Computed values

Formula, Symmetry, System, Theory, Result
SnGeBi2Sb2Te8, P2, -, PET-OMat-S (machine-learned potential), V/N 35.2 Å^3/atom
LiTi2S4, Fd-3m, -, DFT-PBEsol, formation energy from the elements -1.42 eV per atom
rock-salt lithium chloride, -, "neutral H interstitial, Li-rich environment, 32 atoms per supercell", DFT-PBEsol, defect formation enthalpy ΔH_f 2.69 eV
Hf2TiC3, Cmmm, "(010) surface, 20.3 Å film", r²SCAN+rVV10, "near-Fermi-level density of states (DOS, window half-width ≈ 0.2 eV) 0.118 states/eV per atom"
Ru3Sb, Pm-3m, "neutral antisite Ru on the Sb sublattice, Sb-rich environment, 32 atoms per supercell", DFT-PBEsol, defect formation enthalpy ΔH_f -2.07 eV
WS2 (tungsten disulfide), -, "neutral vacancy on the W sublattice in a sheet, S-rich environment, 36 atoms per supercell", DFT-PBEsol, defect formation enthalpy ΔH_f 4.33 eV
AuGaGeTe4, I-4, "neutral vacancy on the Ge sublattice, 35-atom supercell", DFT-PBE, average outward displacement of the defect's nearest neighbors -0.183 Å; largest displacement of a host atom 0.183 Å
CdSnTe3, R3m, -, DFT-PBE, V/N 30.6 Å^3/atom